Computed values

| formula | system | functional | remark | result |
|---|---|---|---|---|
| short-circuited MoN(0001)/Zn$_{0.67}$Mg$_{0.33}$O(0001)/MoN(0001) capacitor with a wurtzite film and N-terminated electrodes | 8-cation-plane alloy film, zigzag-chain minority-cation order, NiAs-type MoN strained to match, abrupt contacts, single-domain state | r2SCAN+rVV10 | not checked against measurements; an electrode reconstructed; carriers spilled into the film in r2SCAN+rVV10, so barriers and fields reflect a pinned band edge, not the interface | film-center-to-bulk ratio of out-of-plane polarization 97 % |
| amorphous La$_{2}$Si$_{2}$O$_{7}$ network | one H2 molecule | r2SCAN on r2SCAN+rVV10 geometries | not checked against measurements; a learned potential made the glass | incorporation energy at the lowest-energy site (relative to the isolated gas species, negative if bound, median of 5 supercells) 0.03 eV |
| N atom adsorbed on Ru(10$\bar{1}$5) at a NH precoverage of 8.9 nm⁻² | surface cell area 1.35 nm² | rev-vdW-DF2 | this method missed its lab check on clean surfaces; the layer rearranges into a higher form than its reference, and a lower one may exist | ΔE$_{form}$ (ref. NH$_{3}$(g) and H$_{2}$(g)) 0.69 eV; shift in adsorption energy vs. the clean surface (positive if weaker) 0.99 eV |
| (100) surface of β-ZrF$_{4}$ | ligand transfer F* + CH3COOH → CH3COO* + HF, which hands CH3COO to a top Zr atom (originally bonded to 6 F), 1.54 nm² surface cell | ωB97M-V//r2SCAN+rVV10 | r2SCAN+rVV10 missed its lab check on barriers; a lower path may exist | activation energy from the adsorbed state 1.11 eV; apparent activation barrier relative to the separated reactants -0.65 eV; backward barrier from the adsorbed product state 0.20 eV |